DFT results

With r²SCAN, we obtain for a free-standing 1.07 nm thick (001) film of TiSi2 [Fddd] (with a the shortest axis and c the longest, 5 atomic layers, with 5.1 Cl atoms/nm² adsorbed in an ordered layer on the top face, 300 K, current along [100]) (remark: not checked against measurements) a ballistic conductance per unit width for a Fermi level shift of -0.2 eV of 6.80 G₀/nm, a ballistic conductance per unit width for a Fermi level shift of -0.1 eV of 5.89 G₀/nm, a ballistic conductance per unit width for a Fermi level shift of +0.1 eV of 5.54 G₀/nm and a ballistic conductance per unit width for a Fermi level shift of +0.2 eV of 6.50 G₀/nm. Calculations on a substrate-free layer, 0.83 nm thick, parallel to the (101) plane of IrSi [Pnma, orthorhombic] (slab of 12 atomic planes cleaved to leave Ir 0.21 Å above the underlying Si plane on each face, conduction along [10-1] at 300 K) with PBEsol on rescaled r2SCAN geometries (remark: not checked against measurements; functionals differ widely on its moments) yield a G_ball/W of 3.76 G₀/nm, a ballistic Landauer conductance per cross-sectional area G/A of 0.352 ×10¹⁵ S/m², a ballistic conductance per unit area relative to bulk of 1.30 and a conductivity normalised by its bulk value at the same constant τ of 1.51. Calculations on a substrate-free layer, 3.16 nm thick, parallel to the (010) plane of HfSi2 [Cmcm, orthorhombic] (slab of 21 atomic planes cleaved to leave Si 2.10 Å above the underlying Hf plane on each face, conduction along [001] at 300 K) with PBEsol on rescaled r2SCAN geometries (remark: not checked against measurements) yield a G_ball/W of 16.8 G₀/nm, a ballistic Landauer conductance per cross-sectional area G/A of 0.413 ×10¹⁵ S/m², a ballistic conductance per unit area relative to bulk of 0.980 and a conductivity normalised by its bulk value at the same constant τ of 0.893. With PBEsol + non-self-consistent spin-orbit coupling on rescaled r2SCAN geometries, we obtain for a substrate-free layer, 0.87 nm thick, parallel to the (0001) plane of TaSi2 [P6222, hexagonal] (at 300 K, for charge transport in the [10-10] direction in a slab of 4 atomic planes) (remark: not checked against measurements) a ballistic conductance per unit width for a Fermi level shift of -0.2 eV of 5.96 G₀/nm, a ballistic conductance per unit width for a Fermi level shift of -0.1 eV of 6.01 G₀/nm, a ballistic conductance per unit width for a Fermi level shift of +0.1 eV of 5.97 G₀/nm and a ballistic conductance per unit width for a Fermi level shift of +0.2 eV of 5.84 G₀/nm. Calculations on a substrate-free layer, 1.12 nm thick, parallel to the (101) plane of Al2Cu [I4/mcm, tetragonal] (18 atomic layers thick, terminated on each side by Al 0.34 Å above the next Cu plane before relaxation, ordered top-side N adsorption at 4.3×10¹⁴ atoms/cm², [1-1-1] transport at 300 K) with RPBE on rescaled r2SCAN geometries (remark: not checked against measurements; partly reconstructed from the ideal cut) yield a ballistic conductance per unit width for a Fermi level shift of -0.2 eV of 6.60 G₀/nm, a ballistic conductance per unit width for a Fermi level shift of -0.1 eV of 6.03 G₀/nm, a ballistic conductance per unit width for a Fermi level shift of +0.1 eV of 5.80 G₀/nm and a ballistic conductance per unit width for a Fermi level shift of +0.2 eV of 5.81 G₀/nm. Calculations on a free-standing 1.14 nm thick (110) film of WSi2 [I4/mmm] (5 atomic layers, with 5.6 H atoms/nm² adsorbed in an ordered layer on the top face, 300 K, current along [1-1-1]) with PBEsol + non-self-consistent spin-orbit coupling on rescaled r2SCAN geometries (remark: not checked against measurements) yield a ballistic conductance per unit width for a Fermi level shift of -0.2 eV of 8.35 G₀/nm, a ballistic conductance per unit width for a Fermi level shift of -0.1 eV of 7.69 G₀/nm, a ballistic conductance per unit width for a Fermi level shift of +0.1 eV of 5.78 G₀/nm and a ballistic conductance per unit width for a Fermi level shift of +0.2 eV of 5.35 G₀/nm. Calculations on a free-standing 0.48 nm thick (110) film of HfN [Fm-3m] (3 atomic layers, 300 K, current along [001]) with RPBE on rescaled r2SCAN geometries (remark: not checked against measurements) yield a G_ball/W of 3.43 G₀/nm, a ballistic Landauer conductance per cross-sectional area G/A of 0.550 ×10¹⁵ S/m², a ballistic conductance per unit area relative to bulk of 0.528, a conductivity normalised by its bulk value at the same constant τ of 0.215 and a relative contribution of the majority spin channel to the total ballistic conductance of 52 %. With PBEsol on rescaled r2SCAN geometries, we obtain for a substrate-free layer, 0.73 nm thick, parallel to the (100) plane of AlPt [P213, cubic] (ordered adsorption of 4.2 Cl atoms per nm² on the upper surface of a film 6 atomic layers thick, both surfaces ending in Al/Pt and cut 0.92 Å above the next Al/Pt layer, current flow at 300 K along the in-plane <100> direction that conducts better) (remark: not checked against measurements) a ballistic conductance per unit width for a Fermi level shift of -0.2 eV of 3.55 G₀/nm, a ballistic conductance per unit width for a Fermi level shift of -0.1 eV of 3.46 G₀/nm, a ballistic conductance per unit width for a Fermi level shift of +0.1 eV of 3.94 G₀/nm and a ballistic conductance per unit width for a Fermi level shift of +0.2 eV of 4.34 G₀/nm. With RPBE on rescaled r2SCAN geometries, we obtain for a substrate-free layer, 1.78 nm thick, parallel to the (0001) plane of Re [P63/mmc, hexagonal] (at 300 K, for charge transport in the [11-20] direction in a slab of 8 atomic planes) (remark: not checked against measurements) a ballistic conductance per unit width for a Fermi level shift of -0.2 eV of 31.0 G₀/nm, a ballistic conductance per unit width for a Fermi level shift of -0.1 eV of 27.4 G₀/nm, a ballistic conductance per unit width for a Fermi level shift of +0.1 eV of 22.3 G₀/nm and a ballistic conductance per unit width for a Fermi level shift of +0.2 eV of 22.9 G₀/nm. With PBEsol on rescaled r2SCAN geometries, we obtain for a free-standing 1.11 nm thick (001) film of NiSi [Pnma] (16 atomic layers, both faces Si-terminated and cut 0.59 Å above the next Ni layer, with 5.9 Cl atoms/nm² adsorbed in an ordered layer on the top face, 300 K, current along [100]) (remark: not checked against measurements) a ballistic conductance per unit width for a Fermi level shift of -0.2 eV of 5.59 G₀/nm, a ballistic conductance per unit width for a Fermi level shift of -0.1 eV of 5.98 G₀/nm, a ballistic conductance per unit width for a Fermi level shift of +0.1 eV of 6.74 G₀/nm and a ballistic conductance per unit width for a Fermi level shift of +0.2 eV of 7.00 G₀/nm. With PBEsol on rescaled r2SCAN geometries, we obtain for a free-standing 0.44 nm thick (100) film of OsSi [Pm-3m] (3 atomic layers, both faces Si-terminated, 300 K, current along [011]) (remark: not checked against measurements) a ballistic conductance per unit width for a Fermi level shift of -0.2 eV of 5.18 G₀/nm, a ballistic conductance per unit width for a Fermi level shift of -0.1 eV of 4.47 G₀/nm, a ballistic conductance per unit width for a Fermi level shift of +0.1 eV of 5.20 G₀/nm and a ballistic conductance per unit width for a Fermi level shift of +0.2 eV of 5.15 G₀/nm. With RPBE on rescaled r2SCAN geometries, we obtain for a free-standing 5.38 nm thick (001) film of Al3Zr [I4/mmm] (D023 structure, 37 atomic layers, both faces Al-terminated and cut 2.14 Å above the next Al/Zr layer, 300 K, current along [010]) (remark: not checked against measurements) a ballistic conductance per unit width for a Fermi level shift of -0.2 eV of 27.5 G₀/nm, a ballistic conductance per unit width for a Fermi level shift of -0.1 eV of 29.7 G₀/nm, a ballistic conductance per unit width for a Fermi level shift of +0.1 eV of 31.4 G₀/nm and a ballistic conductance per unit width for a Fermi level shift of +0.2 eV of 32.5 G₀/nm. Calculations on a free-standing 0.62 nm thick (110) film of CoSi [P213] (12 atomic layers, both faces Si-terminated and cut 0.58 Å above the next Co/Si layer, with 3.7 F atoms/nm² adsorbed in an ordered layer on the top face, 300 K, current along [001]) with PBEsol on rescaled r2SCAN geometries (remark: not checked against measurements; functionals differ widely on its moments) yield a ballistic conductance per unit width for a Fermi level shift of -0.2 eV of 2.01 G₀/nm, a ballistic conductance per unit width for a Fermi level shift of -0.1 eV of 2.27 G₀/nm, a ballistic conductance per unit width for a Fermi level shift of +0.1 eV of 3.09 G₀/nm and a ballistic conductance per unit width for a Fermi level shift of +0.2 eV of 2.66 G₀/nm. With RPBE on rescaled r2SCAN geometries, we obtain for a substrate-free layer, 1.24 nm thick, parallel to the (111) plane of NiSi2 [Fm-3m, cubic] (12 atomic layers thick, terminated on each side by Si 0.78 Å above the next Ni plane before relaxation, ordered top-side N adsorption at 8×10¹⁴ atoms/cm², [1-21] transport at 300 K) (remark: not checked against measurements) a G_ball/W of 7.19 G₀/nm, a ballistic Landauer conductance per cross-sectional area G/A of 0.440 ×10¹⁵ S/m², a ballistic conductance per unit area relative to bulk of 0.710, a conductivity normalised by its bulk value at the same constant τ of 0.521 and a ballistic conductance relative to the clean film along the same crystal direction of 0.771.